{"compound": "W-Nb compound W3Nb", "space_group": "Cmcm", "system": "on the lattice of Ta3Nb", "method": "r²SCAN", "remark": "doubtful", "density of states N(E) averaged over approximately E_F ± 0.2 eV [states/eV per atom]": 0.352}
{"compound": "tantalum gallium silicide Ta6GaSi", "space_group": "P-6m2", "method": "MS2", "density of states N(E) averaged over approximately E_F ± 0.2 eV [states/eV per atom]": 1.216}
{"compound": "Nb-W-Mo compound NbW5Mo", "space_group": "Fmm2", "system": "+2.25% biaxial strain in the (001) plane, other dimensions held", "method": "HSE", "density of states N(E) averaged over approximately E_F ± 0.2 eV [states/eV per atom]": 0.332, "energy relative to the unstrained structure [meV atom⁻¹]": 32.96, "average in-plane stress (tensile positive) [GPa]": 14.01}
{"compound": "silver selenide AgSe", "space_group": "I4/m", "system": "+2.4% uniaxial strain along [001], other dimensions held", "method": "HSE", "density of states N(E) averaged over approximately E_F ± 0.2 eV [states/eV per atom]": 0.290}
{"compound": "Pd4CuGa", "space_group": "C2/m", "method": "BEEF-vdW", "density of states N(E) averaged over approximately E_F ± 0.2 eV [states/eV per atom]": 0.365}
{"compound": "neptunium rhodium germanide NpRh2Ge2", "space_group": "I4/mmm", "method": "r²SCAN", "density of states N(E) averaged over approximately E_F ± 0.2 eV [states/eV per atom]": 0.500, "spin polarization P close to the Fermi level [%]": 17.77, "maximum local spin moment [Bohr magnetons]": 3.959}
{"compound": "Rh-Ru-Ni compound RhRu4Ni3", "space_group": "P2/m", "method": "GGA-PBEsol", "density of states N(E) averaged over approximately E_F ± 0.2 eV [states/eV per atom]": 1.340, "Voigt–Reuss–Hill shear modulus [GPa]": 150.0, "isotropic Young's modulus in the Voigt–Reuss–Hill (VRH) scheme [GPa]": 383.7, "VRH Poisson's ratio": 0.279, "isotropic aggregate V_P [km/s]": 6.548, "transverse elastic wave velocity in the polycrystal [km/s]": 3.627}
{"compound": "Y4NO3", "space_group": "Pm-3m", "method": "r²SCAN", "density of states N(E) averaged over approximately E_F ± 0.2 eV [states/eV per atom]": 0.298, "Voigt–Reuss–Hill shear modulus [GPa]": 105.6, "isotropic Young's modulus in the Voigt–Reuss–Hill (VRH) scheme [GPa]": 261.3, "elastic modulus C11 [GPa]": 353.6, "elastic modulus C12 [GPa]": 71.87, "elastic modulus C44 [GPa]": 86.98}
{"compound": "lutetium scandium hafnium nitride Lu3ScHfN4", "space_group": "Cm", "method": "GGA-PBEsol", "density of states N(E) averaged over approximately E_F ± 0.2 eV [states/eV per atom]": 0.295}
{"compound": "Hf-Mo-Co compound Hf5MoCo4", "space_group": "P4/mmm", "system": "+1.5% shear strain between [100] and [001]", "method": "GGA-PBEsol", "density of states N(E) averaged over approximately E_F ± 0.2 eV [states/eV per atom]": 0.915, "spin polarization P close to the Fermi level [%]": 1.32, "maximum local spin moment [Bohr magnetons]": 0.640, "energy relative to the unstrained structure [meV atom⁻¹]": 0.585, "shear component of the stress tensor [GPa]": 0.815}
{"compound": "NbWPtCu", "space_group": "Pmm2", "method": "HSE", "density of states N(E) averaged over approximately E_F ± 0.2 eV [states/eV per atom]": 0.516, "mean Fermi speed [10⁵ m/s]": 5.110}
{"compound": "gold nickel silicide Au3Ni4Si", "space_group": "P4/mmm", "system": "at 9 GPa", "method": "r²SCAN", "density of states N(E) averaged over approximately E_F ± 0.2 eV [states/eV per atom]": 0.798}
{"compound": "Mo4GeC2P", "space_group": "P-6m2", "method": "rVV10", "density of states N(E) averaged over approximately E_F ± 0.2 eV [states/eV per atom]": 0.685}
{"compound": "Hf4Pt3Au", "space_group": "Pm", "method": "HISS", "density of states N(E) averaged over approximately E_F ± 0.2 eV [states/eV per atom]": 0.293}
{"compound": "palladium silicide PdSi", "space_group": "F-43m", "method": "SCAN+rVV10", "density of states N(E) averaged over approximately E_F ± 0.2 eV [states/eV per atom]": 0.409, "mean Fermi speed [10⁵ m/s]": 10.33, "total energy with respect to the Pnma structure [meV atom⁻¹]": 570.5}
{"compound": "Ga2Cu2PtCoZr2", "space_group": "P-4m2", "method": "PBEsol+SOC", "density of states N(E) averaged over approximately E_F ± 0.2 eV [states/eV per atom]": 0.653}